Relaxed structures from a DFT study of these cases:
- interstitial C in AuAl (P21/m)
- C at a vacancy of Au near Au on Al's site in AuAl (P21/m)
- interstitial C next to a vacancy of Al in AuAl (P21/m)
- off-center C on Au's site in AuAl (P21/m)
- the rearranged defect that replaces one Au with C in AuAl (P21/m)

They can include metastable forms and reference structures, such as a clean host or a free molecule. Learned potentials proposed many of the starting structures, and made any amorphous part.

A periodic cell (Al120Au119C), relaxed in r2SCAN:
240
Lattice="-5.8495 10.2845 -12.6805 5.8495 10.2845 12.6805 12.8921 10.2845 -6.3193" pbc="T T T"
Au 5.685 18.078 -15.931
Au 1.781 16.273 -15.823
Au 8.1 19.717 -15.829
Al 3.407 17.95 -14.683
Al 6.345 16.321 -13.837
Al 6.325 19.709 -13.801
Au 2.442 16.259 -12.764
Au 8.767 16.325 -12.803
Au 8.751 19.701 -12.782
Au 8.762 23.138 -12.782
Au 4.853 14.588 -12.557
Au -1.483 14.56 -12.54
Au 4.838 17.975 -12.52
Al 7.262 14.597 -11.56
Al 0.929 14.531 -11.516
Al 7.249 18.001 -11.51
Al 7.254 21.424 -11.528
Al 3.863 12.872 -10.671
Al -2.429 12.833 -10.629
Al 3.923 16.267 -10.598
Al 10.226 16.296 -10.635
Al 3.882 19.706 -10.618
Al 10.227 19.716 -10.607
Al 10.22 23.148 -10.614
Al 10.212 26.671 -10.523
Au 5.502 11.219 -9.595
Au -0.834 11.118 -9.535
Au 1.535 12.828 -9.468
Au 7.879 12.885 -9.527
Au -0.838 14.543 -9.504
Au 5.491 14.527 -9.515
Au 1.543 16.267 -9.481
Au 7.86 16.26 -9.485
Au 5.494 18.014 -9.506
Au 7.867 19.732 -9.469
Au 5.485 21.403 -9.513
Au 7.854 23.141 -9.477
Al -3.186 7.737 -8.402
Al -3.194 11.124 -8.379
Al 3.165 11.125 -8.372
Al 3.128 14.548 -8.373
Al 9.484 14.57 -8.383
Al 3.122 17.987 -8.367
Al 9.43 17.989 -8.37
Al 9.444 21.445 -8.351
Al 9.43 24.935 -8.404
Al 5.834 9.401 -7.645
Al -0.192 9.437 -7.482
Al -0.23 12.836 -7.462
Al 6.152 12.782 -7.466
Al -0.212 16.28 -7.463
Al 6.113 16.263 -7.478
Al 6.129 19.713 -7.454
Al 6.115 23.169 -7.475
Au 2.213 12.816 -6.472
Au 8.549 12.834 -6.476
Au 8.537 23.213 -6.455
Au 2.21 9.436 -6.43
Au 2.216 16.26 -6.445
Au 8.535 16.25 -6.447
Au 2.212 19.712 -6.439
Au 8.531 19.707 -6.422
Au 10.938 11.139 -6.319
Au 10.998 28.223 -6.309
Au -1.721 7.743 -6.224
Au -1.73 11.125 -6.209
Au 4.641 11.116 -6.159
Au 4.625 14.52 -6.236
Au 10.932 14.549 -6.196
Au -1.725 14.577 -6.207
Au 4.608 17.992 -6.229
Au 10.92 17.985 -6.221
Au 4.613 21.44 -6.235
Au 10.915 21.443 -6.211
Au 10.923 24.914 -6.227
Au 4.594 7.719 -6.142
Al 0.684 7.726 -5.187
C 8.002 9.375 -5.171
Al 0.682 11.14 -5.184
Al 7.066 11.102 -5.201
Al 13.338 11.122 -5.235
Al 0.697 14.527 -5.218
Al 7.035 14.537 -5.204
Al 13.335 14.536 -5.172
Al 0.717 17.989 -5.196
Al 7.022 17.963 -5.203
Al 13.323 17.982 -5.177
Al 13.323 21.444 -5.176
Al 7.041 21.473 -5.217
Al 7.029 24.916 -5.212
Al 13.341 24.894 -5.197
Al 13.379 28.267 -5.219
Al 6.95 7.687 -5.083
Al 9.904 9.421 -4.504
Al 3.631 5.991 -4.276
Al 3.651 12.846 -4.295
Al 9.992 12.804 -4.317
Al 3.729 16.254 -4.315
Al 10.015 16.276 -4.28
Al 3.724 19.725 -4.303
Al 10.028 19.708 -4.285
Al 10.024 23.162 -4.3
Al 9.985 26.609 -4.329
Al 3.673 9.419 -4.224
Au 11.529 11.043 -3.258
Au -1.065 4.292 -3.22
Au -1.082 7.712 -3.176
Au -1.082 11.152 -3.172
Au 5.25 11.165 -3.153
Au 7.638 12.808 -3.16
Au 5.284 14.534 -3.197
Au 11.58 14.535 -3.174
Au -1.077 14.586 -3.222
Au 1.364 16.227 -3.2
Au -0.967 18.002 -3.208
Au 5.281 17.987 -3.187
Au 11.595 17.989 -3.151
Au 7.642 19.712 -3.179
Au 1.36 19.755 -3.173
Au 11.596 21.434 -3.161
Au 5.295 21.457 -3.208
Au 7.65 23.178 -3.16
Au 11.594 24.886 -3.195
Au 1.281 5.988 -3.138
Au 5.21 7.664 -3.076
Au 1.286 9.435 -3.131
Au 13.934 12.807 -3.146
Au 1.294 12.857 -3.134
Au 7.642 16.26 -3.146
Au 13.958 16.277 -3.122
Au 13.975 19.701 -3.143
Au 13.96 23.148 -3.132
Au 13.945 26.608 -3.146
Au 7.597 9.399 -2.889
Al 2.895 17.987 -2.084
Al 9.215 21.428 -2.055
Al 2.934 21.462 -2.06
Al 2.893 4.278 -2.034
Al 2.824 7.703 -1.993
Al 2.872 11.146 -2.009
Al 9.253 11.154 -2.005
Al 2.937 14.535 -2.036
Al 9.221 14.532 -2.045
Al 9.213 18.002 -2.042
Al 9.252 24.87 -2.044
Al -0.423 2.603 -1.192
Al -0.396 16.258 -1.215
Al -0.458 19.678 -1.185
Al 5.895 19.73 -1.158
Al -0.456 5.979 -1.127
Al 5.895 5.958 -1.103
Al -0.461 9.431 -1.122
Al 5.822 9.437 -1.065
Al 12.198 12.819 -1.147
Al -0.468 12.888 -1.135
Al 5.902 12.862 -1.124
Al 5.868 16.257 -1.142
Al 12.219 16.261 -1.104
Al 12.244 19.712 -1.123
Al 5.875 23.147 -1.145
Al 12.211 23.158 -1.122
Au 2.007 16.267 -0.157
Au 1.966 19.709 -0.166
Au 8.298 23.142 -0.152
Au 1.978 2.571 -0.126
Au 1.953 5.975 -0.083
Au 1.952 9.432 -0.075
Au 8.301 9.421 -0.077
Au 1.951 12.865 -0.093
Au 8.294 12.861 -0.084
Au 8.296 16.277 -0.147
Au 14.629 16.26 -0.075
Au 8.298 19.718 -0.111
Au 14.654 19.725 -0.086
Au 14.622 23.133 -0.096
Au 4.355 7.677 0.132
Au 4.356 11.175 0.141
Au 4.38 14.549 0.146
Au 10.702 14.547 0.121
Au 4.374 18.011 0.081
Au 10.711 18.008 0.096
Au 4.372 21.422 0.116
Au 10.707 21.415 0.094
Au 10.691 11.158 0.159
Al 6.783 17.995 1.116
Al 6.786 21.437 1.132
Al 6.782 7.704 1.156
Al 6.784 11.137 1.163
Al 6.786 14.59 1.16
Al 13.107 14.573 1.194
Al 13.155 18.038 1.164
Al 13.138 21.39 1.175
Al 3.429 16.308 2.029
Al 9.721 16.252 2.011
Al 3.41 19.714 2.014
Al 9.787 19.725 2.043
Al 16.109 23.132 2.048
Al 3.435 5.979 2.068
Al 3.455 9.416 2.051
Al 3.436 12.869 2.071
Al 9.765 12.868 2.082
Al 15.999 19.581 2.186
Au 11.329 17.934 3.067
Au 5.018 18.023 3.129
Au 5.028 7.696 3.16
Au 7.377 9.42 3.233
Au 5.022 11.141 3.162
Au 7.383 12.859 3.202
Au 5.015 14.599 3.168
Au 11.328 14.592 3.189
Au 7.385 16.32 3.196
Au 13.721 16.37 3.183
Au 7.41 19.714 3.173
Au 13.726 19.608 3.449
Al 2.633 4.258 4.308
Al 2.667 7.705 4.319
Al 2.66 11.138 4.3
Al 8.969 11.142 4.312
Al 2.633 14.596 4.298
Al 8.954 14.591 4.307
Al 9.008 18.015 4.305
Al 15.282 21.446 4.269
Al 5.625 9.408 5.227
Al 5.617 12.846 5.21
Al 5.63 16.32 5.204
Al 11.985 16.381 5.207
Al 14.626 19.047 5.766
Au 8.049 12.869 6.227
Au 8.048 16.313 6.215
Au 14.385 16.377 6.163
Au 4.121 14.588 6.439
Au 10.466 14.621 6.442
Au 4.127 7.699 6.491
Au 4.122 11.118 6.477
Al 6.535 11.142 7.468
Al 6.539 14.597 7.457
Al 9.543 12.875 8.357
Au 4.77 11.096 9.459
Au 7.164 12.856 9.488
Au 11.104 14.574 9.492

A periodic cell (Al120Au119C), relaxed in r2SCAN:
240
Lattice="-5.8495 10.2845 -12.6805 5.8495 10.2845 12.6805 12.8921 10.2845 -6.3193" pbc="T T T"
Al 7.498 21.409 -17.88
Au 1.795 16.336 -15.861
Au 5.747 18.09 -15.89
Au 8.136 19.712 -15.831
Al 3.422 18.059 -14.79
Al 6.352 16.302 -13.861
Al 6.342 19.711 -13.821
Au 2.457 16.309 -12.819
Au 8.756 16.296 -12.789
Au 8.765 19.693 -12.804
Au 8.765 23.172 -12.773
Au 4.843 14.593 -12.569
Au 4.839 17.985 -12.572
Al 7.269 21.424 -11.554
Al 0.952 14.599 -11.544
Al 7.253 14.575 -11.545
Al 7.243 18 -11.533
Al 3.917 12.841 -10.632
Al -2.385 12.876 -10.627
Al 3.917 16.293 -10.633
Al 10.233 16.278 -10.612
Al 3.929 19.704 -10.629
Al 10.227 19.714 -10.642
Al 10.242 23.163 -10.604
Au -0.831 11.14 -9.522
Au 5.496 11.128 -9.461
Au 1.533 12.873 -9.488
Au 7.858 12.858 -9.471
Au -0.812 14.602 -9.53
Au 5.494 14.562 -9.524
Au 1.558 16.297 -9.476
Au 7.869 16.266 -9.484
Au 5.513 18.001 -9.509
Au 7.871 19.738 -9.482
Au 5.504 21.426 -9.522
Au 7.87 23.135 -9.49
Al -3.197 7.693 -8.414
Al -3.205 11.157 -8.389
Al 3.093 11.15 -8.379
Al 3.141 14.567 -8.379
Al 3.149 18.003 -8.371
Al 9.441 18.002 -8.382
Al 9.46 21.436 -8.355
Al 9.419 24.924 -8.41
Al 9.471 11.152 -8.348
Al 9.448 14.55 -8.345
Al -0.24 9.429 -7.473
Al -0.237 12.898 -7.474
Al -0.21 16.295 -7.455
Al 6.115 16.275 -7.468
Al 6.127 19.716 -7.457
Al 6.109 23.15 -7.481
Al 6.086 9.395 -7.392
Al 6.14 12.836 -7.439
Au 2.18 12.879 -6.455
Au 2.218 16.274 -6.454
Au 2.222 19.715 -6.45
Au 8.527 23.204 -6.468
Au 2.165 9.423 -6.445
Au 8.524 12.792 -6.395
Au 8.531 16.282 -6.447
Au 8.534 19.694 -6.437
Au 8.489 26.448 -6.399
Au 4.492 7.642 -6.229
Au -1.735 7.689 -6.242
Au 10.924 11.134 -6.185
Au -1.742 11.165 -6.229
Au 4.548 11.161 -6.234
Au -1.733 14.608 -6.176
Au 4.617 14.55 -6.218
Au 10.918 14.558 -6.19
Au 4.61 17.997 -6.21
Au 10.926 17.991 -6.22
Au 4.615 21.431 -6.211
Au 10.916 21.445 -6.198
Au 10.94 24.863 -6.235
Au 10.922 28.296 -6.208
C 7.618 9.248 -6.092
Al 6.985 10.986 -5.283
Al 6.864 7.641 -5.189
Al 0.667 7.695 -5.21
Al 0.672 11.157 -5.214
Al 0.681 14.58 -5.188
Al 7.04 14.563 -5.19
Al 13.332 14.585 -5.17
Al 0.736 17.997 -5.181
Al 7.017 17.983 -5.185
Al 13.327 18.004 -5.181
Al 13.331 21.434 -5.175
Al 7.045 21.455 -5.209
Al 13.339 24.838 -5.198
Al 13.355 28.267 -5.19
Al 6.957 24.794 -5.138
Al 9.344 9.444 -5.005
Al 3.645 5.994 -4.27
Al 3.669 9.409 -4.31
Al 3.666 12.846 -4.298
Al 10.065 12.794 -4.275
Al 3.702 16.257 -4.294
Al 9.994 16.279 -4.279
Al 3.695 19.722 -4.285
Al 10.008 19.708 -4.283
Al 9.988 23.155 -4.291
Al 10.054 26.627 -4.301
Au -1.081 4.269 -3.175
Au -1.08 7.73 -3.191
Au 1.299 9.438 -3.163
Au -1.076 11.135 -3.198
Au 5.265 11.126 -3.222
Au 11.616 11.053 -3.199
Au 1.297 12.85 -3.154
Au 7.666 12.798 -3.192
Au 5.288 14.532 -3.191
Au -1.089 14.627 -3.183
Au 11.594 14.583 -3.156
Au -0.958 17.967 -3.193
Au 5.264 17.99 -3.173
Au 11.578 17.986 -3.161
Au 7.63 19.718 -3.152
Au 5.274 21.447 -3.191
Au 11.577 21.439 -3.167
Au 11.59 24.851 -3.186
Au 13.981 26.529 -3.156
Au 1.278 6.004 -3.149
Au 5.236 7.717 -3.128
Au 13.983 12.89 -3.149
Au 1.354 16.23 -3.145
Au 7.632 16.278 -3.131
Au 13.972 16.308 -3.117
Au 13.946 19.703 -3.122
Au 1.343 19.751 -3.134
Au 7.632 23.148 -3.119
Au 13.96 23.127 -3.115
Au 7.642 9.479 -3.012
Al 9.311 11.107 -2.077
Al 2.887 17.987 -2.053
Al 9.221 24.889 -2.057
Al 2.864 4.295 -2.02
Al 2.854 7.72 -2.027
Al 2.908 11.136 -2.048
Al 2.925 14.528 -2.035
Al 9.211 14.534 -2.047
Al 9.211 18.004 -2.031
Al 9.216 21.421 -2.033
Al 2.92 21.454 -2.02
Al 5.902 12.815 -1.165
Al 12.215 12.842 -1.161
Al -0.457 12.858 -1.158
Al -0.439 2.571 -1.124
Al -0.459 5.986 -1.137
Al 5.905 6.01 -1.136
Al -0.462 9.441 -1.137
Al 5.857 9.445 -1.09
Al -0.44 16.316 -1.14
Al 5.873 16.255 -1.13
Al 12.207 16.287 -1.101
Al 5.877 19.725 -1.137
Al 12.221 19.709 -1.106
Al 5.875 23.135 -1.112
Al 12.187 23.136 -1.113
Au 1.978 2.586 -0.087
Au 1.956 6.007 -0.098
Au 1.953 9.437 -0.107
Au 8.297 9.428 -0.075
Au 1.96 12.838 -0.12
Au 8.307 12.82 -0.13
Au 1.985 16.26 -0.121
Au 8.296 16.272 -0.113
Au 14.628 16.276 -0.1
Au 1.957 19.7 -0.136
Au 8.283 19.708 -0.098
Au 14.611 23.124 -0.101
Au 8.299 23.15 -0.112
Au 14.609 19.715 0.011
Au 4.378 4.31 0.118
Au 4.361 7.705 0.12
Au 4.359 11.152 0.137
Au 10.703 11.156 0.138
Au 4.384 14.523 0.12
Au 10.702 14.549 0.122
Au 4.367 17.995 0.099
Au 10.685 18.006 0.13
Au 4.365 21.423 0.14
Au 10.678 21.409 0.129
Al 6.78 7.706 1.148
Al 6.8 14.533 1.126
Al 6.775 17.983 1.135
Al 6.783 21.439 1.148
Al 6.777 11.144 1.158
Al 13.124 14.612 1.206
Al 13.089 17.952 1.169
Al 13.066 21.456 1.167
Al 3.462 16.265 2.028
Al 9.772 16.292 2.048
Al 3.436 19.706 2.032
Al 3.434 6.02 2.055
Al 3.424 9.421 2.053
Al 3.415 12.835 2.058
Al 9.763 12.858 2.054
Al 9.751 19.725 2.066
Al 16.069 23.12 2.069
Al 16.019 16.407 2.155
Al 16.127 19.627 2.182
Au 5.032 14.539 3.137
Au 5.024 17.993 3.145
Au 5.025 7.722 3.169
Au 7.402 9.425 3.194
Au 5.012 11.132 3.175
Au 7.4 12.843 3.202
Au 11.354 14.582 3.165
Au 7.384 16.265 3.178
Au 11.323 18.037 3.208
Au 7.373 19.72 3.189
Au 13.767 19.711 3.164
Au 13.725 16.467 3.32
Al 2.684 4.305 4.306
Al 2.66 7.746 4.345
Al 2.641 11.106 4.336
Al 8.996 11.135 4.304
Al 2.675 14.554 4.305
Al 8.981 14.571 4.305
Al 8.926 17.992 4.291
Al 5.654 9.414 5.22
Al 5.611 12.837 5.217
Al 5.617 16.244 5.192
Al 11.911 16.243 5.24
Al 14.604 18.554 5.236
Au 8.031 12.835 6.22
Au 8.003 16.233 6.235
Au 4.138 7.72 6.497
Au 4.123 11.1 6.487
Au 10.411 14.533 6.495
Au 4.103 14.557 6.481
Al 6.542 11.131 7.488
Al 6.514 14.538 7.491
Al 9.503 12.856 8.397
Au 4.792 11.148 9.494
Au 7.153 12.856 9.543
Au 11.091 14.574 9.544
Al 5.36 9.404 11.52

A periodic cell (Al120Au119C), relaxed in r2SCAN:
240
Lattice="-5.8495 10.2845 -12.6805 5.8495 10.2845 12.6805 12.8921 10.2845 -6.3193" pbc="T T T"
Au 5.627 18.191 -16.023
Au 8.097 19.712 -15.888
Au 1.802 16.27 -15.767
Al 3.401 18.04 -14.756
Al 6.314 16.322 -13.879
Al 6.307 19.712 -13.862
Au 2.448 16.292 -12.775
Au 8.755 16.32 -12.833
Au 8.741 19.712 -12.814
Au 8.755 23.104 -12.833
Au 4.833 17.984 -12.563
Au -1.464 14.583 -12.535
Au 4.849 14.596 -12.533
Al 7.237 18.009 -11.556
Al 7.237 21.415 -11.556
Al 0.948 14.571 -11.513
Al 7.262 14.613 -11.543
Al 10.211 16.322 -10.667
Al 3.858 19.712 -10.652
Al 10.211 23.102 -10.667
Al -2.407 12.847 -10.625
Al 3.949 12.813 -10.626
Al 3.91 16.287 -10.607
Al 10.236 19.712 -10.636
Al 10.253 26.561 -10.595
Au -0.828 11.118 -9.536
Au 1.56 12.825 -9.49
Au 7.882 12.902 -9.49
Au -0.825 14.564 -9.507
Au 5.496 14.563 -9.511
Au 1.543 16.287 -9.466
Au 7.863 16.301 -9.495
Au 5.487 18.033 -9.54
Au 7.874 19.712 -9.49
Au 5.487 21.391 -9.54
Au 7.863 23.123 -9.495
Au 5.536 11.159 -9.441
Al -3.207 7.742 -8.422
Al -3.207 11.113 -8.422
Al 3.163 11.101 -8.366
Al 3.127 14.563 -8.38
Al 9.495 14.608 -8.386
Al 3.137 18.001 -8.366
Al 9.459 18.004 -8.374
Al 9.459 21.42 -8.374
Al 9.495 24.816 -8.386
Al 9.417 11.174 -8.307
Al -0.152 9.427 -7.492
Al -0.206 12.83 -7.49
Al -0.221 16.301 -7.456
Al 6.109 16.307 -7.489
Al 6.118 19.712 -7.464
Al 6.109 23.117 -7.489
Al 6.15 12.85 -7.433
Al 6.606 9.427 -7.032
Au 2.239 12.809 -6.493
Au 8.537 16.274 -6.463
Au 8.537 23.15 -6.463
Au 2.245 9.427 -6.414
Au 8.538 12.92 -6.44
Au 2.193 16.293 -6.429
Au 2.193 19.712 -6.448
Au 8.522 19.712 -6.432
Au 8.538 26.504 -6.44
Au -1.719 7.748 -6.255
Au -1.719 11.107 -6.255
Au 10.989 11.363 -6.305
Au 10.989 28.061 -6.305
Au 4.703 7.781 -6.238
Au 4.703 11.073 -6.238
Au -1.722 14.552 -6.237
Au 4.605 14.578 -6.232
Au 10.946 14.556 -6.176
Au 4.599 18.001 -6.206
Au 10.929 18.027 -6.212
Au 4.599 21.422 -6.206
Au 10.929 21.397 -6.212
Au 10.946 24.868 -6.176
C 7.851 9.427 -5.353
Al 0.692 7.712 -5.211
Al 0.692 11.143 -5.211
Al 13.367 11.202 -5.232
Al 0.711 14.51 -5.242
Al 7.01 14.598 -5.186
Al 13.357 14.59 -5.156
Al 0.678 18.023 -5.172
Al 7.016 17.976 -5.197
Al 13.329 17.993 -5.169
Al 7.016 21.448 -5.197
Al 13.329 21.431 -5.169
Al 7.01 24.826 -5.186
Al 13.357 24.834 -5.156
Al 13.367 28.222 -5.232
Al 7.083 7.609 -5.077
Al 9.798 9.427 -5.134
Al 7.083 11.246 -5.077
Al 3.659 6.002 -4.333
Al 3.76 9.427 -4.258
Al 10.01 12.838 -4.258
Al 3.659 12.853 -4.333
Al 3.71 16.275 -4.294
Al 9.997 16.295 -4.293
Al 3.643 19.712 -4.28
Al 10.011 19.712 -4.267
Al 9.997 23.129 -4.293
Al 10.01 26.586 -4.258
Au 11.476 10.948 -3.343
Au -1.06 4.343 -3.248
Au -1.066 7.709 -3.195
Au 1.33 9.427 -3.178
Au -1.066 11.145 -3.195
Au 13.932 12.83 -3.152
Au -1.06 14.512 -3.248
Au 5.263 14.551 -3.179
Au 11.591 14.589 -3.166
Au 1.324 16.253 -3.223
Au -1.067 17.994 -3.153
Au 5.257 18.012 -3.174
Au 7.629 19.712 -3.163
Au 5.257 21.412 -3.174
Au 11.591 24.834 -3.166
Au 13.932 26.594 -3.152
Au 1.307 6.011 -3.148
Au 5.234 7.628 -3.134
Au 5.234 11.227 -3.134
Au 1.307 12.844 -3.148
Au 7.652 12.869 -3.087
Au 7.628 16.273 -3.137
Au 13.963 16.305 -3.095
Au 11.582 17.985 -3.137
Au 1.284 19.712 -3.095
Au 13.963 19.712 -3.131
Au 11.582 21.438 -3.137
Au 13.963 23.119 -3.095
Au 7.628 23.151 -3.137
Au 7.527 9.427 -2.988
Al 9.251 11.099 -2.075
Al 2.912 4.307 -2.045
Al 2.877 7.712 -2.022
Al 2.877 11.143 -2.022
Al 2.912 14.547 -2.045
Al 9.244 14.588 -2.013
Al 2.873 17.969 -2.048
Al 9.196 18.006 -2.03
Al 9.196 21.418 -2.03
Al 2.873 21.455 -2.048
Al 9.244 24.836 -2.013
Al -0.344 2.728 -1.218
Al -0.43 9.427 -1.159
Al 12.163 12.818 -1.199
Al -0.344 16.127 -1.218
Al -0.458 6 -1.124
Al 5.891 5.988 -1.088
Al 5.826 9.427 -1.096
Al -0.458 12.855 -1.124
Al 5.891 12.867 -1.088
Al 5.885 16.263 -1.13
Al 12.204 16.276 -1.079
Al 5.894 19.712 -1.127
Al 12.251 19.712 -1.107
Al 12.204 23.148 -1.079
Al 5.885 23.161 -1.13
Au 2.019 2.628 -0.124
Au 1.965 6.011 -0.106
Au 1.961 9.427 -0.094
Au 8.298 9.427 -0.14
Au 1.965 12.844 -0.106
Au 8.298 12.847 -0.095
Au 2.019 16.227 -0.124
Au 8.307 16.285 -0.094
Au 14.615 16.287 -0.065
Au 1.931 19.712 -0.138
Au 8.293 19.712 -0.062
Au 8.307 23.139 -0.094
Au 14.615 23.137 -0.065
Au 14.622 19.712 -0.003
Au 4.363 7.704 0.143
Au 4.363 11.151 0.143
Au 10.683 11.156 0.118
Au 10.698 14.543 0.147
Au 4.385 14.557 0.146
Au 4.362 17.991 0.094
Au 10.698 18.026 0.105
Au 4.362 21.433 0.094
Au 10.698 21.398 0.105
Al 13.111 14.526 1.138
Al 6.768 17.983 1.133
Al 6.768 21.44 1.133
Al 6.793 7.738 1.162
Al 6.793 11.117 1.162
Al 6.797 14.569 1.168
Al 13.09 18.012 1.215
Al 13.09 21.412 1.215
Al 3.43 19.712 1.997
Al 3.425 5.996 2.068
Al 3.437 9.427 2.063
Al 3.425 12.859 2.068
Al 9.76 12.852 2.074
Al 3.443 16.292 2.056
Al 9.798 16.326 2.055
Al 9.85 19.712 2.078
Al 16.103 23.147 2.085
Al 16.057 19.712 2.16
Au 5.021 18.022 3.144
Au 7.42 19.712 3.15
Au 5.019 7.709 3.166
Au 7.377 9.427 3.244
Au 5.019 11.146 3.166
Au 7.393 12.852 3.215
Au 5.025 14.576 3.173
Au 11.345 14.576 3.169
Au 13.732 16.237 3.191
Au 7.409 16.314 3.191
Au 11.385 17.981 3.24
Au 13.716 19.712 3.416
Al 2.637 4.276 4.305
Al 2.659 7.737 4.338
Al 2.659 11.118 4.338
Al 8.987 11.138 4.315
Al 2.637 14.579 4.305
Al 8.976 14.576 4.301
Al 9.013 18.038 4.314
Al 15.266 17.966 4.374
Al 5.61 9.427 5.234
Al 5.629 12.838 5.224
Al 5.644 16.309 5.191
Al 11.999 16.289 5.248
Al 18.195 19.712 5.285
Au 8.088 16.33 6.187
Au 8.043 12.846 6.251
Au 4.127 14.587 6.443
Au 10.454 14.561 6.448
Au 4.116 7.713 6.501
Au 4.116 11.142 6.501
Al 6.56 14.629 7.439
Al 6.527 11.116 7.508
Al 9.56 12.865 8.386
Au 4.782 11.145 9.527
Au 7.173 12.887 9.458
Au 11.113 14.589 9.502
